Computed values

formula & case & method & remark & result \\
\hline
amorphous In-Ga-Zn oxide (In:Ga:Zn = 3:2:1) & O atom (bonded to 1 In, 1 Ga and 1 Zn at 1.85 to 2.17 Å), defect-free, quenched sample 6 & LAK on r2SCAN geometries & such values missed their lab check; a learned potential made the glass & ¹⁷O C_Q 4.58 MHz \\
N on O's site near the interface of Al2O3 on GaN(0001) & 1.1 Å into the amorphous Al2O3 from interface 1, the Ga face, (0001), of GaN against Al2O3, at a site bonded to 2 Al + 1 Ga & TASK & one site in one model; one charge is only metastable; the glass itself may hold the carrier; includes a wider rearrangement of the stack; not converged with the cell's size; its depth differs with its charge; the same calculation in HSE06 missed its lab check & (+3/+2) charge transition level above the VBM of GaN -0.55 eV \\
isolated Bi adatom on Mo(211) & - & RPBE & the same calculation in r2SCAN+rVV10 missed its lab check on barriers & adatom migration barrier for hopping in the most favorable direction 0.365 eV; E$_a$ for hopping along the second-fastest diffusion direction 1.222 eV; surface exchange barrier 1.557 eV \\
HI adsorbed at Ru(0001) with 3.1 nm⁻² of pre-adsorbed Me-amd & 1.59 nm² cell, Me-amd: N,N'-dimethylacetamidinate & optB88-vdW//rev-vdW-DF2 & the same calculation in rev-vdW-DF2 missed its lab check on clean surfaces; an adsorbed state may be short-lived; the clean surface's cell may differ in width; it binds differently on the clean surface & shift in adsorption energy vs. the clean surface (positive if weaker) 0.39 eV \\
bare (101) surface of anatase TiO$_2$ & F atom (in C4F6; bonded to C, and to Ti of the surface; F-C 1.38 Å, F-surface Ti 2.46 Å) of reacted hexafluorobutadiene (rearranged), coverage 0.86 per nm² & PBEsol ΔSCF on r2SCAN+rVV10 geometries & not checked against measurements; other products may be lower & F 1s core-level shift vs. gas-phase C$_4$F$_6$ (F bonded to C, F–C bond length 1.31 Å) -1.47 eV \\
porous organosilicate glass (SiCOH) with a CH3:Si ratio of 2:3 (Si$_{27}$C$_{18}$O$_{45}$H$_{54}$ model) & reaction Si-CH3 + CH3OH → Si-OCH3 + CH4 of one molecule with one Si-CH3 bond, at one 1.85 Å bond picked for a low product, with the attacked Si bonded to 3 O and 1 C, and the leaving C to 3 H and 1 Si at angles of 111°, 111° and 112° to the bond & r2SCAN+rVV10 & barely checked against measurements; the glass is a bond-switching model; probably about 0.2 eV too low, to judge by coupled cluster on molecules & E(TS) − E(free molecule) − E(empty glass) 1.77 eV; activation energy relative to the molecule's lowest-energy state next to the bond 2.21 eV \\
Ge(111), with one H on each top Ge atom & etch step (*Ge)3Ge(NH2) + H2O(g) → (*Ge)2Ge(NH2)(OH) + *GeH (H2O breaking the Ge-Ge back bond), 1.25 nm² cell & r2SCAN+rVV10 & this method missed its lab check on barriers & reaction barrier measured from the adsorbed initial state 2.08 eV; barrier height relative to the separated reactants 1.74 eV; energy barrier for the reverse reaction 1.01 eV \\
CH$_2$CHCH$_2$ adsorbate on Pt(111) & - & RPBE//rev-vdW-DF2 & the same calculation in rev-vdW-DF2 missed its lab check & energy of formation from CH$_4$(g) and H$_2$(g) 2.93 eV \\
4H-SiC(000$\bar{1}$) with a monolayer of H (one on each outermost C atom) & etch step (*Si)CH3 + H(g) → *Si• + CH4(g) (H• breaking the last C-Si back bond, from the C side; once the site has reacted with 2 H2), 0.98 nm² cell & HSE06-D3(BJ)//r2SCAN+rVV10 & this method missed its lab check on barriers; a lower path may exist; may include the relief of strain in an etched pit; on the hexagonally stacked one of this polytype's two terraces; semilocal DFT tends to lower or remove radicals' barriers & reverse barrier from the adsorbed products 3.00 eV \\
rock-salt MgO with 2 Zr for Mg and 4 Li for Mg in 16 formula units & lowest arrangement found, stress-free, space group C2/m, pseudocubic axes a ≤ b ≤ c, single domain at 0 K and fixed strain & LDA & not checked against measurements; r2SCAN+rVV10 misses the rise in permittivity seen in real (Be,Mg)O films & dielectric constant along a between fields of ±1 MV/cm 13.5; a-axis polarisation induced by a field of 1 MV/cm 1.11 μC/cm²; ESD at 1 MV/cm along a 0.56 J/cm³ \\
M-phase (P21/c) Hf$_{0.5}$Zr$_{0.5}$O$_2$ ($\bar{1}$11) film with 6 layers of metal ions and vacuum on both sides & Hf and Zr in alternate planes, bare, doped with 1 Zn for Hf and 1 O vacancy per 44 Å² cell, dopants in the second cation layer & PBEsol on r2SCAN+rVV10 geometries & the same calculation in r2SCAN+rVV10 missed its lab check & Zn segregation energy relative to the central layer of the film, negative for favorable segregation -0.392 eV per Zn \\
a bilayer of ZrSSe (S-Zr-Se from the bottom) on GaSe in AbbA BcA stacking & sites lettered from the bottom, anions in capitals, strained to a common lattice & r2SCAN+rVV10 & not checked against measurements & vertical separation between the closest atomic planes of neighboring layers 3.151 Å; potential step ΔV (upper minus lower vacuum) -106.5 mV; interlayer shear mode of rigid layers 15.0 1/cm; out-of-plane rigid-layer mode frequency 30.3 1/cm; electron transfer from the bottom layer to the top layer 1.23 ×10¹² cm⁻² \\
β-Si$_3$N$_4$(0001) with 6.0 NH$_2$/nm² and 6.0 NH/nm² & band of the skeletal bend at CH bonded to two C and Hf (mixed with the bend of CH bonded to two C and Hf; 2 modes per cell) at the reacting site after the step N-H* + Hf(MeCp)2Me(OMe) → N-Hf(MeCp)2(OMe)* + CH4, 1.5 nm² cell & r2SCAN+rVV10 & not checked against measurements; the product may have lower forms & integrated IR absorption intensity per cell, polarised along the surface normal 1.4 km/mol \\
interfacial O-vacancy–NH complex at the monoclinic HfO$_2$(001)/amorphous SiO$_2$ interface & 0.2 Å into the monoclinic HfO2 from interface 1 & HISS & one site in one model; not checked against measurements & binding energy of NH at the defect relative to a free NH radical (positive if bound), same charge +1 before and after 4.87 eV; binding energy of NH at the defect relative to a free NH radical (positive if bound), same charge 0 before and after 6.81 eV; binding energy (positive if bound) relative to a free NH radical (Fermi level at the CBM of monoclinic HfO2) 6.09 eV \\
a-In–Ga–Zn–O with cation ratio In:Ga:Zn = 3:1:2 & Ga atom (bonded to 5 O; to 4 O without the defect; 2.88 Å from the defect) at interstitial H (charge -1; as a hydroxyl; nearest metals Zn at 2.4 Å, Zn at 2.5 Å, Ga at 2.9 Å, Ga at 3.2 Å and In at 3.3 Å) & HSE06 on r2SCAN geometries & such values missed their lab check; a learned potential made the glass; it may ionize in a larger cell; metals trap two of the electrons, and in HSE06 such forms are almost never as stable as charge +1; includes a lasting rearrangement of the glass & ⁷¹Ga C_Q 5.3 MHz \\
InGaZnO4 (R3m) with Sn on 25% of the Zn sites (3.1×10²¹ cm⁻³) & crystal with Ga and Zn in separate layers, periodic array of neutral dopants, at the undoped r2SCAN lattice, site symmetry m, no spin-orbit coupling & LAK on r2SCAN geometries & not checked against measurements; the host is distorted throughout the cell; another form is close in energy, and other methods may prefer it; one dopant per cell can't show mixed charge states & free carriers per dopant in the host bands 0.00 \\